First-principles data

Ta2Nb2CN3 (space group P3m1), neutral Ta vacancy (next to 3 C and 3 N), 32-atom cell
functional: PBE
density of states within about 0.4 eV of the Fermi energy: 0.289 states/eV per atom

MoIrCuAl6 intermetallic (space group Cm, #8)
functional: r²SCAN
density of states within about 0.4 eV of the Fermi energy: 0.424 states/eV per atom

yttrium ruthenium boride YRu3B2 (space group P6/mmm, #191), neutral vacant B site, 36 atoms per supercell
functional: r²SCAN
density of states within about 0.4 eV of the Fermi energy: 0.707 states/eV per atom

indium aluminum arsenide InAl5As6 (space group P-3m1, #164), Ge substitutional on As (site 2 of 3), sublattice concentration 1/18
functional: PBEsol
density of states within about 0.4 eV of the Fermi energy: 0.328 states/eV per atom

β-Ti3Au, neutral vacant Ti site, 32 atoms per supercell
functional: PBEsol
density of states within about 0.4 eV of the Fermi energy: 1.162 states/eV per atom

WGeSi (space group Cm, #8), neutral vacant W site (next to 8 Ge and 2 Si), 36 atoms per supercell
functional: r²SCAN
density of states within about 0.4 eV of the Fermi energy: 0.167 states/eV per atom

In4SbAs3 (space group I-42m, #121)
functional: PBEsol
density of states within about 0.4 eV of the Fermi energy: 0.407 states/eV per atom

indium copper oxide InCu3O2 (space group R-3m, #166), neutral vacant O site, 24 atoms per supercell
functional: r²SCAN
remark: doubtful: the average over energy may be far from the value at the Fermi level itself, and can even change the other way
density of states within about 0.4 eV of the Fermi energy: 0.094 states/eV per atom

titanium niobium carbide TiNbC2 (space group P2/m, #10)
functional: LDA (VWN)
density of states within about 0.4 eV of the Fermi energy: 0.311 states/eV per atom

CuAl2-type Ta2Ni (space group I4/mcm), Co substituting for Ni, 1 in 8
functional: PBEsol
density of states within about 0.4 eV of the Fermi energy: 0.912 states/eV per atom

WMoCuAl5 (space group P4/mmm)
functional: WC
density of states within about 0.4 eV of the Fermi energy: 0.188 states/eV per atom

cubic BaMoO3, N substitutional on O, 16.7% N-doped
functional: r²SCAN
density of states within about 0.4 eV of the Fermi energy: 0.347 states/eV per atom